Computed values

According to r2SCANh, of the electrons alone, at long wavelengths, ordered Mg0.25Cd0.75Te [Amm2, No. 38] has a refractive index anisotropy (Δn) of 0.008 and a refractive index n of 2.528.